Simulation summary

Q: What does DD-RSH-CAM give for iron on the gallium site (FeGa) in ZnInGaO₄ [R3m] (remark: this method missed its lab check on levels)?
A: The emission width at 300 K (electron capture at charge +1) is 0.76 eV.